Simulation summary

Si(110) with all other surface sites terminated by H, reaction SiCl3* + H* → SiCl2* + HCl(g) (elimination from an adsorbed fragment; the group's Cl leaves with the other site's H, and its Si atom bonds to that site) at two bonded surface atoms (Si-SiCl3 and Si-H), lateral cell size 1.25 nm² by RPBE//r2SCAN+rVV10 (remark: not checked against measurements) -> energy of reaction including desorption of the gaseous product 1.88 eV, reaction energy (to the adsorbed products, before desorption) 2.01 eV, desorption energy of the gas-phase product -0.12 eV
splitting of surface-bound CH2NCH2 into surface-bound CH2NCH and one hydrogen adatom on the molybdenum/silicon-terminated (110) face of tetragonal MoSi2 by r2SCAN+rVV10//rev-vdW-DF2 (remark: not checked against measurements) -> reaction energy E_rxn, non-interacting separate adsorbates 0.22 eV
CH2C(CH)CH2(ads) → CH2CCH2(ads) + CH(ads) on mixed-terminated (Al/Ir) IrAl(110) by RPBE//rev-vdW-DF2 (remark: not checked against measurements) -> reaction energy E_rxn, non-interacting separate adsorbates 0.21 eV
amorphous SiO2 with 4.1 OH/nm², reaction [C2H3O2]* + Ru(EtCp)2 → EtCp* + [C2H3O2]Ru(EtCp) (Ru(EtCp)2 = bis(ethylcyclopentadienyl)ruthenium) at a full inhibitor layer of acetic acid (bound by AcOH + OH* → C2H3O2* + H2O; 3.4 per nm²), slab cell with a surface area of 1.45 nm² by HSE06-D3(BJ)//r2SCAN+rVV10 (remark: not checked against measurements; one patch of a glass that a learned potential made; the slab has a lower form) -> reaction energy from the separated reactants to the adsorbed products 2.12 eV, reaction energy between isolated reactants and isolated products 2.96 eV
amorphous HfO2 with 6.7 OH per nm², reaction [I]* + HfCp(NMe2)3 → NMe2* + [I]Hf(C5H5)(NMe2)2 (HfCp(NMe2)3 = (cyclopentadienyl)tris(dimethylamido)hafnium) at a full inhibitor layer of iodoethane (bound by EtI → C2H5* + I*; 1.7 per nm²), less one molecule per cell,, 1.19 nm² cell by rev-vdW-DF2//r2SCAN+rVV10 (remark: not checked against measurements; one patch of a glass that a learned potential made; other bonds change too) -> reaction energy between isolated reactants and isolated products -0.65 eV
the reaction CHCHCH* → C2H2* + CH* on Ni/Si-terminated NiSi(111) by RPBE//rev-vdW-DF2 (remark: not checked against measurements) -> reaction energy E_rxn, non-interacting separate adsorbates 0.25 eV
SiH2F(a) → SiH2(a) + F(a) step on the C49-TiSi2(021) slab terminated by Si (bulk cell with a < c < b) by RPBE//rev-vdW-DF2 (remark: not checked against measurements) -> reaction energy E_rxn, non-interacting separate adsorbates 0.22 eV
otherwise clean Si(001)-2×1, with one Ge atom just under the site, reaction SiH2Cl* → SiH2* + Cl* (decomposition of an adsorbed fragment; the group's Cl moves to a surface Si atom that is three or more bonds from its site, and its Si atom bonds to a surface Si atom that is two bonds from its site) at the two atoms of one dimer (Si-SiH2Cl and Si-Cl), 2.36 nm² cell by HSE06-D3(BJ)//r2SCAN+rVV10 (remark: not checked against measurements; a state with two lone dangling bonds may have a lower, spin-polarized form) -> energy change of the reaction -0.62 eV
the reaction hfac* + H2O* → Hhfac* + OH* on Ru(0001), Hhfac: hexafluoroacetylacetone (enol), hfac: hexafluoroacetylacetonate by rev-vdW-DF2 (remark: not checked against measurements) -> reaction energy E_rxn, non-interacting separate adsorbates -0.06 eV
the reaction MoCl4* + Si* → MoCl3* + SiCl* on Mo(111) by optB88-vdW//rev-vdW-DF2 (remark: this method puts whole depositions too far uphill) -> reaction energy E_rxn, non-interacting separate adsorbates -0.70 eV
clean 2×1 surface of pseudomorphic Si0.75Ge0.25(001) with the Si in-plane lattice parameter (in-plane strain −1.0%), reaction P (adatom) + Si (top layer) → P (top layer) + Si (adatom) (an adatom's exchange into the top layer), lateral cell area of 2.36 nm² by rev-vdW-DF2//r2SCAN+rVV10 (remark: not checked against measurements; one random arrangement of the alloy) -> energy change of the reaction 0.08 eV, ΔE to the best-site product found 0.06 eV
fluorosilicate glass (SiOF) with 7% F (modelled as Si36F8O68), reaction Si-F + NH3 → Si-NH2 + HF of one molecule with one Si-F bond, mean over 3 typical bonds by rev-vdW-DF2 on r2SCAN+rVV10 geometries (remark: the same calculation in r2SCAN+rVV10 missed its lab check on reaction energies; the glass is a bond-switching model) -> E(reacted glass) + E(gas-phase by-product) − E(pristine glass) − E(gas-phase reactant) 0.70 eV